Computed values

Compound & Case & Functional & Remark & Binding energy (positive if bound) relative to a free H atom (charge -2 before and after) [eV] \\
\hline
H-decorated V_N near the interface between SiO$_{2}$ and the polar GaN surfaces & 1.3 Å inside GaN from interface 1, SiO$_{2}$/GaN on the (0001) Ga face & r2SCAN & one site in one model; the passivant doesn't stay bonded at the defect; includes a wider rearrangement of the stack; not checked against measurements & 3.01 \\